First-principles data

| Formula | System | Functional | Remark | Yttrium–silicon separation (2 closest Si atoms neighbouring Y or its initial position) [angstrom] | Yttrium–silicon separation for the 3rd to 4th closest Si atoms in the combined coordination environment of Y and its starting site [angstrom] |
|---|---|---|---|---|---|
| Si | yttrium on a lattice site, charge state +1, Y relaxed off-center | DFT (r2SCAN) | rough, as its electronic state depends on the k-points | 2.69 | 2.85 |